We ran HSE06 on rubidium lutetium fluoride (RbLu2F7) in Pmmn and found that its calculated direct band gap is 9.20 eV.

When Yb2O2S in P-3m1 is calculated with r2SCAN, the calculated direct band gap is 0.08 eV.